Simulation summary

amorphous InGaZnO₄ quenched at 3 K/ps, Ga atom (bonded to 4 O; 2.73 Å from the defect) at an O vacancy holding one H (charge -1; as H on metal; the missing O was bonded to 3 Ga; nearest metals Ga at 1.7 Å, Ga at 2.0 Å, Ga at 2.2 Å, Ga at 3.0 Å and Zn at 3.3 Å) by r2SCAN meta-GGA (remark: such values missed their lab check; a learned potential made the glass; metals trap two of the electrons, and in HSE06 such forms are almost never as stable as charge +1) → quadrupole coupling C_Q of ⁷¹Ga 24.0 MHz, field-gradient asymmetry η 0.69
amorphous Ga-Zn mixed oxide with a molar Ga-to-Zn ratio of 5:1, Ga atom (bonded to 4 O; 3.92 Å from the defect) at an O vacancy holding two H (charge 0; as two H on metals; the missing O was bonded to 3 Ga; nearest metals Ga at 1.7 Å, Ga at 1.9 Å, Ga at 2.0 Å, Ga at 3.2 Å and Zn at 3.2 Å) by HSE06 on r²SCAN geometries (remark: such values missed their lab check; a learned potential made the glass; includes a lasting rearrangement of the glass) → quadrupole coupling C_Q of ⁷¹Ga -7.4 MHz
amorphous Ga2O3, Ga atom (bonded to 4 O; 3.74 Å from the defect) at an O vacancy (charge 0; the missing O was bonded to 3 Ga; nearest metals Ga at 1.6 Å, Ga at 1.6 Å, Ga at 2.7 Å, Ga at 3.1 Å and Ga at 3.6 Å) by LAK on r²SCAN geometries (remark: such values missed their lab check; a learned potential made the glass) → quadrupole coupling C_Q of ⁷¹Ga -10.1 MHz
amorphous In-Ga oxide (In:Ga = 1:1), Ga atom (bonded to 4 O; 3.45 Å from the defect) at interstitial H (charge -1; as a hydroxyl; nearest metals Ga at 2.6 Å, In at 2.6 Å, In at 2.6 Å, Ga at 3.1 Å and In at 3.2 Å) by HSE06 on r²SCAN geometries (remark: such values missed their lab check; a learned potential made the glass; it may ionize in a larger cell; metals trap two of the electrons, and in HSE06 such forms are almost never as stable as charge +1; includes a lasting rearrangement of the glass) → quadrupole coupling C_Q of ⁷¹Ga -12.3 MHz